{"formula": "bare TiN(100) slab", "case": "(2,4-dimethylpentadienyl)(ethylcyclopentadienyl)ruthenium adsorbed on a full inhibitor layer of butanal (bound by butanal → C4H7O* + ½ H2; 5.6 per nm²), less one molecule per cell,, 1.78 nm² cell", "xc": "r²SCAN+rVV10", "minimum distance between hydrogen atoms of the molecule and hydrogen atoms of the inhibitors [Å]": 2.15, "vertical position of the precursor's Ru atom relative to the topmost non-hydrogen atom of the unperturbed layer, positive above [Å]": 1.0, "net charge of the adsorbed molecule by Bader charge analysis [e]": 0.02}